At the r2SCAN+rVV10 level, La6SiSe3S2(001) surface in C2/m (terminated by S over La, Se and La) shows a work function Φ of 3.2 eV.
According to r2SCAN meta-GGA, Sc6Ru5Si(010) surface in Cmmm (terminated by Sc2RuSi over Sc2Ru2) has a work function Φ of 3.9 eV.
At the r2SCAN meta-GGA level, the (101) surface plane of NbP (niobium monophosphide) in I4_1md (terminated by P over Nb) shows a work function Φ of 5.0 eV.
At the r2SCAN meta-GGA level, SrNi3Ge2(0001) surface in P6_3/mmc (terminated by a half-occupied layer of Sr over Ge) shows a work function Φ of 2.5 eV.
According to r2SCAN meta-GGA, Zr5BN4(310) surface in I4/m (terminated by Zr5BN4 over Zr5BN4) has a work function Φ of 2.7 eV.
According to r2SCAN meta-GGA, BaGa2H2(0001) surface in P-3m1 (terminated by a half-occupied layer of Ba over H) has a work function Φ of 1.1 eV.
At the r2SCAN meta-GGA level, low-temperature Mn4Al11(100) surface (terminated by Al over 2 Al) shows a work function Φ of 4.3 eV.
At the r2SCAN meta-GGA level, MoMnAs2(010) surface in Pmn2_1 (terminated by As over MoMn) shows a work function Φ of 5.1 eV.
According to r2SCAN meta-GGA, ThCr2Si2-type SrCo2Si2(103) surface in I4/mmm (terminated by Co over Si) has a work function Φ of 3.5 eV.
According to r2SCAN meta-GGA, Zr5AlSn3(10-11) surface in P6_3/mcm (terminated by Sn over Zr) has a work function Φ of 3.9 eV.
According to r2SCAN+rVV10, the (111) surface of rock-salt LaTe in Fm-3m (ending in half a plane of Te over La) has a work function Φ of 4.1 eV.
According to r2SCAN meta-GGA, Y5Ge4(100) surface in Cmce (terminated by Ge over 2 Y) has a work function Φ of 4.6 eV.